Calculated properties

## Pd [No. 229]
WC results
calculated Eg: 0.00 eV
measured: Pd (phase not stated): band gap 0 eV (a metal, no gap)